Computed values

| compound | space group | system | functional | result |
|---|---|---|---|---|
| Na4CuPdF8 | P-1, triclinic | biaxial ε∥ = +1.2%, (001) plane | DFT (r2SCAN) | longest F–X distance (X = first-shell neighbor) 1.984 Å; out-of-plane strain ε⊥ for the (001) orientation -1.243 % |
| TlGaSeTe | P3m1, trigonal | biaxial ε∥ = -1.2%, (0001) plane | PBE+D3(BJ) | E_strained − E_unstrained 1.538 meV atom⁻¹; mean in-plane normal stress in the tension-positive convention -0.637 GPa |
| ordered PbTe0.5S0.5 | Imma, orthorhombic | - | PET-MAD-S 1.6 (machine-learned potential) | formation energy -0.38 eV/atom |
| Mn3SnSeO8 | Fdd2 | - | PBE+U | volume 14.1 Å3/atom |